Calculated properties

chromium orthoniobate [I-4m2, no. 119] by vdW-DF-C09 → largest local magnetic moment (spin contribution) 2.608 μB
sodium lanthanum iron oxide NaLa2FeO6 [R-3, no. 148], biaxial ε∥ = -1%, (11-20) plane by LAK → largest local magnetic moment (spin contribution) 2.679 μB
barium strontium vanadium oxide Ba2Sr2V3O10 [Fmm2, no. 42] by PBE+U → largest local magnetic moment (spin contribution) 1.000 μB
MnSnN2 [P3m1], -1.5% biaxial strain in the (0001) plane by rev-vdW-DF2 → largest local magnetic moment (spin contribution) 2.030 μB, strain energy 5.459 meV per atom, average in-plane normal stress (+ tensile, − compressive) -3.640 GPa